Computed values

At the DFT (PBEsol) level, Mg3ZnO4 (space group No. 187) (pressurized to 3 GPa) shows a lowest optical phonon at the zone centre (negative if imaginary) of 150.8 cm⁻¹, a mean lattice thermal conductivity at 300 K of 32.64 W/(m K), a lattice thermal conductivity across the c axis at 300 K of 28.89 W/(m K), a lattice thermal conductivity along the c axis at 300 K of 40.12 W/(m K) and a mean lattice thermal conductivity at 300 K with a single isotope of each element of 34.04 W/(m K).

According to DFT (PBEsol), Ga4AsPSb2 (space group No. 82) (uniaxial strain ∥ [100]: +1.5%, transverse dimensions constant) has a lowest optical phonon at the zone centre (negative if imaginary) of 64.24 cm⁻¹.

At the hybrid DFT (HSE06) level, Nb2AlC (space group R-3m) (-1.5% biaxial strain in the (0001) plane) shows a lowest optical phonon at the zone centre (negative if imaginary) of 165.2 cm⁻¹.

According to DFT (PBEsol), Rb3AlH6 (space group No. 225) has a lowest optical phonon at the zone centre (negative if imaginary) of -167.7 cm⁻¹, a mean electronic relative permittivity of 3.302, a long-wavelength refractive index (mean over directions) of 1.817 and a birefringence (extraordinary less ordinary index) of 0.000.

According to rVV10, Zr3S5Te (space group P3m1) has a lowest optical phonon at the zone centre (negative if imaginary) of 21.96 cm⁻¹.

At the PET-OMat-S (machine-learned potential) level, ZrRuRhGa (space group F-43m) shows a lowest optical phonon at the zone centre (negative if imaginary) of 172.5 cm⁻¹.

According to PET-OMat-S+D3(BJ) (machine-learned potential), AuAlS2 (space group No. 122) has a lowest optical phonon at the zone centre (negative if imaginary) of -34.12 cm⁻¹.

At the SevenNet-l3i5 (machine-learned potential) level, VSi2 (space group Fddd) shows a lowest optical phonon at the zone centre (negative if imaginary) of 158.2 cm⁻¹.

At the DFT (r2SCAN) level, Mg2Zn2S3Se (space group Pm) (+1.6% uniaxial strain along [010], other dimensions held) shows a lowest optical phonon at the zone centre (negative if imaginary) of 68.43 cm⁻¹, a mean electronic relative permittivity of 4.699 and a long-wavelength refractive index (mean over directions) of 2.168.

According to DFT (PBEsol), Ga5P2AsSb2 (space group No. 119) (constrained to the In5P2AsSb2 lattice) has a lowest optical phonon at the zone centre (negative if imaginary) of 48.38 cm⁻¹.

According to PET-OMAD-S (machine-learned potential), BaAs3 (space group C2/m) (-0.8% biaxial strain in the (001) plane) has a lowest optical phonon at the zone centre (negative if imaginary) of 35.18 cm⁻¹.

At the DFT (PBEsol) level, MoPt (space group P4/mmm) shows a lowest optical phonon at the zone centre (negative if imaginary) of 135.7 cm⁻¹, a resistivity from phonons at 300 K (in the basal plane) of 23.23 μΩ cm, a resistivity from phonons at 300 K (along c) of 23.32 μΩ cm, an electron-phonon coupling constant λ of 0.863 and an electrons' mean free path at 300 K of 3.891 nm.

At the PET-OMat-S (machine-learned potential) level, Cs2VI3F (space group No. 71) ([010] axis strained uniaxially by +2%) shows a lowest optical phonon at the zone centre (negative if imaginary) of 23.19 cm⁻¹.

At the DFT (r2SCAN) level, Mg2Zn3S2Te3 (space group No. 160) shows a lowest optical phonon at the zone centre (negative if imaginary) of 28.80 cm⁻¹, a mean lattice thermal conductivity at 300 K of 5.023 W/(m K), a lattice thermal conductivity across the c axis at 300 K of 5.729 W/(m K) and a mean lattice thermal conductivity at 300 K with a single isotope of each element of 5.139 W/(m K).

According to DFT (r2SCAN), CsKBrI (space group R3m) has a lowest optical phonon at the zone centre (negative if imaginary) of 53.69 cm⁻¹, a mean electronic relative permittivity of 2.596, a long-wavelength refractive index (mean over directions) of 1.611 and a birefringence (extraordinary less ordinary index) of 0.006.

According to r2SCAN+D3(BJ), alpha-AuO2F6 (pressurized to 1 GPa) has a lowest optical phonon at the zone centre (negative if imaginary) of 95.87 cm⁻¹.